First-principles data

crystal	symmetry	system	theory	remark	result
gallium nitride	P63mc, hexagonal	cleavage fracture on a (10-10) plane decorated with Al_Ga substitutional defects, wurtzite, 1.51 Al atoms/nm² (1 per 4 primitive surface cells), charge-neutral supercell, cleaved across an interlayer spacing of 1.84 Å, both faces terminated by Ga and N	DFT (r2SCAN)	not checked against measurements	relaxed ΔW_sep per Al atom (bulk-to-surface E_seg, negative if embrittling) -0.09 eV; relative change in relaxed W_sep vs. the pure crystal -0.6 %; Griffith work of fracture after relaxation (both fracture surfaces together) 3.69 J m⁻²
reaction Ru(dmpd)2* → Ru(dmpd)* + dmpd* on Ru(0001) precovered with 7.5 O per nm²	-	1.59 nm² cell, dmpd: 2,4-dimethylpentadienyl	harmonic transition-state theory on RPBE//rev-vdW-DF2	the barrier may be far too high, as the path may not begin at the reactant's lowest pose; any barrier to entering the layer is left out; DFT didn't follow the whole path; the saddle is mainly another motion than the bond's breaking; may be too fast, as any rise to the separated fragments isn't counted	log10 of the reactive sticking coefficient at 300 °C, neglecting site blocking by the layer -28.8
monoclinic hafnium oxide	-	Sr_Hf–V_O pair, charge +1, spin 1/2, on the O site with 3 Hf at a mean 2.08 Å, about C1 symmetry, nucleus: Hf with 7 O at 2.05 to 2.19 Å, 2.06 Å from the atom with the most spin	DD-PBE0 on HSE06 geometries	this charge is never the stable one	net spin within the atom's Voronoi cell -0.022 electrons
dissociation of adsorbed MoO2Cl2 into adsorbed MoOCl2 and O on I-covered, Si-terminated tetragonal MoSi2(112) (5.6 I nm⁻²)	-	in-plane cell area 1.24 nm²	optB88-vdW//rev-vdW-DF2	the same calculation in rev-vdW-DF2 missed its lab check on clean surfaces' barriers; the surface itself rearranges; the layer rearranges into a higher form than its reference, and a lower one may exist; the search may have missed a lower arrangement of the layer	activation energy from the adsorbed reactant 0.54 eV; apparent activation energy relative to the gas-phase reactant -1.12 eV; ETS(covered) − ETS(clean), both relative to the gas phase 1.44 eV
amorphous In-Ga-Zn-O (In:Ga:Zn = 1:4:1)	-	O atom (bonded to 1 In and 2 Ga; 3.83 Å from the defect) at interstitial H (charge -1; as H on metal; nearest metals In at 1.7 Å, Ga at 2.6 Å, In at 2.7 Å, Ga at 2.8 Å and Zn at 2.8 Å)	HSE06 on r2SCAN geometries	such values missed their lab check; a learned potential made the glass; usually not the lowest form at this charge	nuclear quadrupole coupling constant C_Q of ¹⁷O 6.74 MHz
bare Mo(110) surface	-	C atom (bonded to H and 2 C, and to 3 Mo of the surface; one of 2 alike) of intact adsorbed Mo(C6H6)2, adsorbed at an areal density of 0.89/nm²	r2SCAN ΔSCF on r2SCAN+rVV10 geometries	its lab check passed, but had no case like this; partly dissociated, with a bond stretched by over 18%	C 1s binding energy (referenced to the Fermi level, calibrated to one measured line) 284.43 eV
amorphous InGaZnO4 with a surface OH density of 6.9 nm⁻²	-	band of the antisymmetric C-H stretch of CH3 bonded to C (4 modes per cell) at the reacting site after the step O-AlMe(OiPr)* + H2O → O-Al(OH)(OiPr)* + CH4 (earlier: AlMe2(OiPr) monomer binds at O-H and loses Me as CH4), in-plane cell area of 1.2 nm²	DFT (PBEsol)	such values missed their lab check in r2SCAN+rVV10; one small patch, and a learned potential made the glass; the product may have lower forms	intensity-weighted harmonic frequency ΣI_iω_i/ΣI_i 3025 cm-1
Ru2Al3	I4/mmm	Mn migration by the vacancy mechanism, on Al's site, paired with a vacancy of Al	DFT (r2SCAN)	-	Bader charge on Mn at the saddle point 0.35 e; transition-state manganese magnetic moment 3.38 μB; relaxation volume at the saddle point -6.0 Å³; shortest Mn–Ru separation in the transition-state geometry 2.52 Å; shortest Mn–Al separation in the transition-state geometry 2.56 Å
vapor-phase ligand metathesis of VCl4 with SiH2I2 giving VCl3I and SiH2ClI	-	-	transition-state theory with Eckart tunneling on PW6B95-D3(BJ)//ωB97X-D3(BJ)	not checked against measurements	common logarithm of the high-pressure limiting rate coefficient in cm³ molecule⁻¹ s⁻¹ at 100 °C -26.4; common logarithm of the high-pressure limiting rate coefficient in cm³ molecule⁻¹ s⁻¹ at 200 °C -24.0; common logarithm of the high-pressure limiting rate coefficient in cm³ molecule⁻¹ s⁻¹ at 300 °C -22.3; common logarithm of the high-pressure limiting rate coefficient in cm³ molecule⁻¹ s⁻¹ at 400 °C -21.2
amorphous In-Ga-Zn-O (In:Ga:Zn = 2:1:3)	-	Ga atom (bonded to 5 O; 3.68 Å from the defect) at an O vacancy holding two H (charge 0; as two H on metals; the missing O was bonded to 3 In and 1 Zn; nearest metals In at 2.0 Å, In at 2.1 Å, Zn at 2.5 Å, In at 2.6 Å and Zn at 3.2 Å)	DFT (r2SCAN)	such values missed their lab check; a learned potential made the glass; the sign means little, as η is near 1	⁷¹Ga QCC (C_Q) 8.8 MHz; ηQ 0.96
(111)-oriented CoSi2 with a bare surface ending in the atomic planes Si, Co, Si	-	Cl atom (bonded to Mo, and to Si of the surface; one of 2 alike) of intact adsorbed MoOCl4, adsorbed at an areal density of 0.91/nm²	RPBE ΔSCF on r2SCAN+rVV10 geometries	not checked against measurements; partly dissociated, with a bond stretched by over 18%; at best metastable, as a reacted form is lower	ΔBE(Cl 2p3/2) vs. Cl bonded to Mo in MoOCl4(g) (adsorbate-free surface work function Φ added) -1.89 eV
θ-alumina	-	N_O–V_Al pair, q = 0, 3-coordinate O site, point group Cs	DFT (r2SCAN)	-	bond length r(N–O) in the defect centre 1.280 Å; total magnetic moment (spin contribution) 2 μB